r²SCAN+rVV10 gives LaLuSe$_{3}$ (lanthanum lutetium selenide) in No. 63 a ΔE$_{f}$ of -2.25 eV/atom.